cubic ordered MgS0.25Se0.75 [Pm-3m, no. 221], -0.5% [001] uniaxial strain; DD-r2SCANH; theoretical bandgap: 3.41 eV
LaPtC2 [Amm2]; BEEF-vdW; electronic density of states near the Fermi level (within about 0.2 eV): 0.397 states/eV per atom; ⟨v_F⟩: 3.292 10⁵ m/s; free-carrier plasma energy averaged over all directions: 2.911 eV; orientation-averaged ρλ product: 20.94 10⁻¹⁶ Ω m²
hexagonal Pt5In [P-62m, no. 189], biaxial ε_∥ = -0.8%, (0001) plane; DFT-PBEsol; volume per atom: 15.6 Å^3/atom
tetragonal Fe2PtPd [P4/mmm, no. 123], biaxial ε_∥ = +0.8%, (001) plane; DFT-r2SCAN; electronic density of states near the Fermi level (within about 0.2 eV): 0.626 states/eV per atom; ⟨v_F⟩: 4.588 10⁵ m/s; spin polarisation near the Fermi level: -63.22 %; largest local magnetic moment (spin contribution): 3.298 Bohr magnetons; strain energy per atom: 1.604 meV per atom; half-trace of the in-plane stress tensor (compression negative): 2.268 GPa